DFT results

formula, case, method, remark, result
otherwise H-terminated Si(110), "band of the bend of SiH bonded to two Cl and Si (the higher in wavenumber of 2 such; one mode per cell) at the reacting site after the step SiHCl3(g) → SiHCl2* + Cl* (at two bonded surface atoms (bare Si and bare Si)), cell covering 1.3 square nanometres", DFT-PBEsol, "not checked against measurements; the product may have lower forms; rough, from few k-points", "infrared intensity (per cell, summed over both in-plane directions) 82 km/mol"
α-cristobalite SiO2(101) surface with 4.9 single silanol groups per nm², "band of the bend of OH bonded to Si (mixed with the Si-O stretch of OH bonded to Si; one mode per cell) at the reacting site before the step O-HfCl3* + H2S → O-HfCl2(SH)* + HCl (earlier: HfCl4 binds at O-H and loses Cl as HCl), cell covering 1.6 square nanometres", DFT-PBEsol, not checked against measurements, "infrared intensity (per cell, field normal to the surface) 50 km/mol"
β-Si3N4(0001) functionalized with NH2 at 6.0/nm² and NH at 6.0/nm², "band of the antisymmetric deformation of CH3 bonded to N (12 modes per cell) at the reacting site after the step N-H* + Hf(NMe2)4 → N-Hf(NMe2)3* + HNMe2, cell covering 1.5 square nanometres", DFT-PBEsol, not checked against measurements; the product may have lower forms, "infrared intensity (per cell, field normal to the surface) 45 km/mol"
"Ge(100)-(2×1), with one H on each dimer atom", "band of the Ge-Si stretch of Si bonded to three C and Ge (mixed with the motion of the slab's own bonds; one mode per cell) at the reacting site after the step Ge-H* + SiMe3(NMe2) → Ge-SiMe3* + HNMe2, 1.3 nm² cell", DFT-PBEsol, not checked against measurements; the product may have lower forms, "infrared intensity (per cell, field normal to the surface) 2.1 km/mol"
AlN(10-10) passivated with one NH2 group on every outermost Al and one H atom on every outermost N, "band of the bend of NH bonded to three Al (the lower in wavenumber of 2 such; 2 modes per cell) at the reacting site before the step N-H* + HfCl4 → N-HfCl3* + HCl, cell covering 0.9 square nanometres", rev-vdW-DF2, not checked against measurements, "infrared intensity (per cell, field normal to the surface) 0.8 km/mol"
bare monoclinic HfO2(-111), "band of the symmetric Si-C stretch of CH3 bonded to Si (one mode per cell) at the reacting site after the step SiMe3(NMe2) → SiMe3* + NMe2*, 1.3 nm² cell", rev-vdW-DF2, not checked against measurements; the product may have lower forms, "infrared intensity (per cell, field normal to the surface) 0.2 km/mol"